Simulation summary

At the DFT (LDA) level, a Zr$_2$S$_3$(010) slab (C2/m) (slab thickness = 5.4 Å) shows a work function of 4.68 eV. At the DFT-HSE06 level, an ordered InAs$_{0.25}$Sb$_{0.75}$(010) slab (C2/m) (slab thickness = 4.2 Å) (remark: doubtful) shows a work function of 4.63 eV. According to rev-vdW-DF2, the (001) surface of Ca4PdIn (C2/c) (8.4 Å film) has a work function of 2.78 eV. According to DFT-HSE06, the (100) surface of ZrAl2Si (I4/mmm) (7.7 Å film) has a work function of 4.34 eV. According to r²SCAN+SOC, a Hf$_2$Zr$_3$N$_4$(10$\bar{1}$1) slab (P$\bar{3}$m1) (slab thickness = 5.4 Å) has a work function of 3.34 eV. According to DFT-r2SCAN, the (110) surface of PdNi3 (P4/mmm) (5.5 Å film) has a work function of 4.87 eV. At the PBEsol+SOC level, a slab cut parallel to the (001) plane of Pt$_6$Ni$_2$Al (approximately 8 Å thick, indexed in the ordered unit cell, with Pd on the outermost Pt sites) shows a work function of 4.81 eV. According to r²SCAN+SOC, the (101) surface of TaRh2 (I41/amd) (7.6 Å film) has a work function of 4.36 eV. At the DFT-r2SCAN level, an ordered Hf$_2$Ge$_{0.5}$Si$_{0.5}$(101) slab (P4/mcc) (slab thickness = 6.1 Å) shows a work function of 3.39 eV. According to optPBE-vdW, the (010) surface of Nb3MoRu (Cmcm) (16.1 Å film) has a work function of 4.20 eV. According to PBEsol+SOC, a CeNi$_2$P$_2$(100) slab (I4/mmm) (slab thickness = 3.9 Å) has a work function of 3.67 eV. According to DFT-r2SCAN, a MgCu$_5$(100) slab (C2/m) (slab thickness = 3.9 Å) has a work function of 4.40 eV. According to WC, a CoNi$_2$Al$_4$(100) slab (C2/m) (slab thickness = 13.1 Å) (remark: doubtful: the k-mesh, or the interpolation on it, may be too coarse) has a work function of 4.08 eV. According to DFT-HSE06, a Hf$_4$FeSi(101) slab (P4/mcc) (slab thickness = 6.1 Å) has a work function of 3.79 eV. According to DFT (LDA), a CaCdPb(10$\bar{1}$0) slab (P$\bar{6}$2m) (slab thickness = 13.3 Å) has a work function of 2.76 eV. At the DFT-PBEsol level, a neutral S-site vacancy (next to 1 Hf and 2 V) in a sheet of Hf$_2$VS$_4$Te$_2$ (simulation box of 27 atoms) shows a work function of 4.94 eV. At the DFT-r2SCAN level, a Sc$_3$Pd$_2$Zn$_3$(10$\bar{1}$0) slab (P$\bar{6}$2m) (slab thickness = 6.0 Å) shows a work function of 3.47 eV. According to DFT-HSE06, a FePdSb$_4$(001) slab (P2$_1$/c) (slab thickness = 12.8 Å) has a work function of 4.24 eV. At the WC level, a MgAu$_8$Al$_2$(001) slab (C2/m) (slab thickness = 12.4 Å) shows a work function of 4.59 eV. At the DFT-r2SCAN level, an YWC$_2$(110) slab (Pnma) (slab thickness = 7.2 Å) shows a work function of 3.77 eV. According to DFT-PBEsol, a SrAl$_2$(11$\bar{2}$0) slab (P6/mmm) (slab thickness = 6.9 Å) has a work function of 3.56 eV. At the DFT (LDA) level, a (110) film of Sc3GaO (about 13 Å thick (on the ordered crystal's own axes)) shows a work function of 3.13 eV. At the MS-B86bl level, a Pd$_5$Zn(10$\bar{1}$0) slab (P$\bar{6}$2m) (slab thickness = 16.3 Å) shows a work function of 4.45 eV. At the DFT-r2SCAN level, a MoPd$_5$(010) slab (Cmmm) (slab thickness = 11.6 Å) shows a work function of 4.54 eV. According to DFT-HSE06, an AgCu$_3$(110) slab (P4/mmm) (slab thickness = 7.6 Å) has a work function of 4.18 eV. According to DFT-HSE06, an ordered Ge$_{2.5}$Si$_{1.5}$C(100) slab (Imm2) (slab thickness = 7.2 Å) (remark: doubtful) has a work function of 4.62 eV. According to DFT (LDA), a Fe$_4$PdNi$_5$(110) slab (Pmmm) (slab thickness = 6.1 Å) has a work function of 5.03 eV. According to DFT-PBEsol, a Mg$_6$CuZn(100) slab (I4/mmm) (slab thickness = 4.4 Å) (remark: doubtful) has a work function of 3.63 eV. According to vdW-DF-C09, the (001) surface of CaIrIn2 (Cmcm) (8.0 Å film) has a work function of 3.66 eV. According to DFT-PBEsol, a slab cut parallel to the (10$\bar{1}$0) plane of YNi$_2$Ge (≈10-Å-thick layer, indices in the ordered crystal's lattice basis) has a work function of 3.50 eV. At the vdW-DF3-opt1 level, a La$_2$Pd$_2$Ge(101) slab (P4/mbm) (slab thickness = 10.6 Å) shows a work function of 3.23 eV. According to DFT-PBEsol, a CrFe$_2$Pd$_8$(001) slab (C2/m) (slab thickness = 11.6 Å) (remark: not the ground state) has a work function of 4.55 eV.